Simulation summary

According to DFT-r2SCAN, the (10-12) surface of ThPtSi (space group P-6m2) has an E$_{surf}$ of 1.54 J/m2.
According to DFT-HSE06, elpasolite CrF$_{6}$NaRb$_{2}$ (remark: without scattering by spins) has a BTE-calculated a-axis lattice thermal conductivity κ$_{L}$ at T = 300 K at the HSE06 level of 2.03 W m-1 K-1, a BTE-calculated LTC along the b axis at 300 K using HSE06 of 2.03 W m-1 K-1, a c-axis κ$_{l}$ at T = 300 K obtained by solving the BTE at the HSE06 level of 2.03 W m-1 K-1, an isotopically pure mean κ$_{L}$ at 300 K (HSE06, BTE) of 2.04 W m-1 K-1 and a lattice thermal conductivity along the most conductive direction at 300 K from the Boltzmann transport equation with HSE06 of 2.03 W m-1 K-1.
At the DFT-HSE06 level, MgSb2O4 (space group P42/mbc) shows a calculated band-gap energy of 3.48 eV.
According to r²SCAN, with independent particles, Co$_{3}$Fe$_{2}$Si (space group Cmmm) has an extinction coefficient k of the film at 193 nm of 1.72, a film n at 193 nm of 1.88 and a thickness for OD 3 at 193 nm of 62 nm.
According to DFT-PBEsol, CInNbV (space group P$\bar{3}$m1) has a V/N of 14.3 Å^3/atom.
According to DFT-r2SCAN, Mg2VO3 (space group P-3m1) has a V/N of 9.4 Å^3/atom.
At the DFT-r2SCAN level, GaLi$_{2}$Rh (space group F$\bar{4}$3m) shows a r2SCAN electron-phonon resistivity at 300 K in the lowest-resistivity direction, including any SOC correction of 8.26 micro-ohm cm.
According to DFT-r2SCAN, wurtzite-stannite CdCu$_{2}$GeS$_{4}$ has a r2SCAN high-frequency relative permittivity of 7.79.
At the DFT-r2SCAN level, NiP$_{2}$Ti (space group P6$_{3}$/mmc) shows a V/N of 13.8 Å^3/atom.
At the DFT-r2SCAN level, the (001) surface of CaMg4Zn (space group Pmma) shows a work function φ of 3.07 eV.
According to DFT-r2SCAN, CoGeZr (space group Pnma) has a ΔH$_{f}$ of -0.68 eV per atom.
At the r²SCAN with independent particles and r²SCAN's gap, at long wavelengths level, perovskite CaMnO$_{3}$ (space group Pnma) (gap: own, wavelength: 589, thickness: 30) shows an index of refraction n(λ → ∞) at the independent-particle level of 2.89 and an independent-particle birefringence Δn in the long-wavelength limit of 0.021.